Within mBEEF, triclinic Au6 Bi1 In3 Sb2 (#1) (remark: doubtful: it includes the strain energy of another functional's geometry) is found to have a mixing energy relative to InAu2Sb and InAu2Bi in the Pm structure of -0.726 meV/atom.